Computed values

| Compound | Symmetry | Case | measured | Functional | Remark | Result |
|---|---|---|---|---|---|---|
| Ni1 Sn2 Zn1 | #164 | - | - | DFT-PBEsol | - | elastic Debye temperature θD 278.9 K |
| silver(I) carbonate (Ag2CO3) | #12 | using the Na2CO3 cell parameters | - | DFT-PBEsol | doubtful | mean high-frequency relative permittivity 4.753; long-wavelength refractive index n∞ averaged over polarisation directions 2.180 |
| FeSi-type ruthenium monosilicide | - | ε_biax = +1.5% in the (001) plane | - | DFT-r2SCAN | - | E(ε) − E(0) 5.525 meV atom⁻¹; mean in-plane stress σ∥ (positive = tensile) 4.471 GPa |
| ordered In0.5Al0.25Ga0.25Se0.5Te0.5 | - | two-dimensional structure | - | DFT-PBEsol | - | hole effective mass (harmonic mean over directions) 0.227 m0 |
| Re1 S1 Se3 W1 | - | two-dimensional structure | - | RPBE+SOC | doubtful: it includes the strain energy of another functional's geometry | ΔHf -0.28 eV per atom |
| Ni3 Sb2 Sn2 | #12 | - | - | DFT (LDA) | - | N(E) within ~0.2 eV of EF 0.403 states/eV per atom |
| Ge1 Pb1 S1 Se1 | #123 | - | - | DFT (LDA) | - | computed band gap 0.00 eV |
| Bi2 Te4 Zn1 | - | two-dimensional structure, under an in-plane biaxial strain of +2.4% | - | HSE06@PBE | - | E_vac − E_CBM 4.43 eV |
| Hf1 S6 Zr2 | #164 | - | - | MACE-MPA-0 (machine-learned potential) | - | C44 28.64 GPa |
| Mg2 N2 Zn1 | #139 | - | - | r2SCAN+D3(BJ) | - | computed band gap 0.66 eV |
| strontium copper tellurate (Sr2CuTeO6) | #87 | - | - | PBE+U+D3(BJ) | - | magnetic moment per atom 0.10 μB per atom |
| Ag1 Al3 Cu2 | #42 | ε_biax = +0.8% in the (001) plane | - | DFT-r2SCAN | - | length of lattice vector a 4.764 Å; lattice parameter b 8.969 Å; unit cell dimension c 8.337 Å; D_calc 5.890 g cm⁻³; mean distance to the closest neighbouring atom 2.511 Å; smallest first-neighbour distance of copper 2.382 Å |
| Ga1 In1 N1 Sb1 | #160 | - | - | SCAN | doubtful | average Fermi velocity 4.191 10⁵ m/s |
| HfSnSe2Te2 | - | sheet, +3% biaxial strain in its plane | - | DFT-PBE | - | N(E) within ~0.2 eV of EF 0.267 states/eV per atom; average in-plane stress (tensile positive) 1.336 N/m |
| ZnHgBr4 | - | sheet, +1.2% biaxial strain in its plane | - | SCAN | - | IP 7.13 eV |
| Br4 C1 Mg4 | #139 | under an applied pressure of 6 GPa | - | DFT-r2SCAN | - | conduction-band effective mass 0.19 m0 |
| cupric sulfide (CuS) | #186 | - | - | revTPSS | - | computed band gap 0.00 eV |
| NbAg7 | Im-3m | - | - | PET-MAD-S 1.6 (machine-learned potential) | - | ΔHf 0.32 eV per atom |
| Ge2 Si1 | #156 | - | - | DFT-PBEsol | doubtful: the k-points may have missed a band edge, or a crossing of bands | conduction-band effective mass 0.30 m0 |
| Al4 Co1 Ni2 Pt1 | #139 | - | - | EAM (force field) | - | C11 55.41 GPa; C12 111.7 GPa; C13 116.5 GPa; C33 174.6 GPa; C44 57.71 GPa |
| Co3 Ni1 Si8 | #65 | - | - | PET-MAD-S 1.6 (machine-learned potential) | - | atomic volume 12.5 Å^3/atom |
| ferrous oxide (FeO) | #225 | ε_[111] = +4.5%, uniaxial | - | DFT-PBE | - | magnetic moment per atom 2.00 μB per atom |
| ordered InSe0.5S0.5 | #31 | ε_biax = +0.8% in the (001) plane | - | MACE-MPA-0 (machine-learned potential) | - | E(ε) − E(0) 0.411 meV atom⁻¹; mean in-plane stress σ∥ (positive = tensile) 0.294 GPa |
| cubic perovskite lead zirconium oxide | - | initialized in Pm-3m symmetry | PbZrO3 (Pbam): bulk modulus = 102 GPa | DFT-PBE | - | bulk modulus B0 156 GPa |
| mercury(II) bromide (HgBr2) | #137 | - | HgBr2 (Cmc21): band gap = 3.6 eV | GW (G₀W₀@PBE) | - | computed band gap 2.36 eV |
| Ag3 Co1 | #187 | ε_biax = +2% in the (0001) plane | - | DFT-PBE | - | atomic volume 16.6 Å^3/atom |
| Y2CN | R-3m | - | - | RPBE | - | atomic volume 15.9 Å^3/atom |
| ordered PdSi0.25Ge0.75 | #6 | under an applied pressure of 10 GPa | - | DFT (LDA) | - | N(E) within ~0.2 eV of EF 0.230 states/eV per atom |
| AlB3As4 | P-43m | -4.5% biaxial strain in the (001) plane, other dimensions held | - | DFT-PBEsol | - | mean distance to the closest neighbouring atom 2.088 Å; smallest first-neighbour distance of aluminum 2.261 Å; longest Al–neighbour distance in the first coordination sphere 2.261 Å |
| copper (Cu) | #225 | - | C44 = 75.4 GPa (fcc) | DFT-PBE | - | C44 77.73 GPa |
| ordered Sc0.25In0.25Al0.5N | #82 | - | - | DFT (LDA) | - | atomic volume 12.1 Å^3/atom |
| B1 hafnium mononitride | - | +3.6% (111) biaxial strain, out-of-plane dimension fixed | - | DFT-PBEsol | - | mean distance to the closest neighbouring atom 2.308 Å; smallest first-neighbour distance of nitrogen 2.308 Å; longest N–neighbour distance in the first coordination sphere 2.308 Å |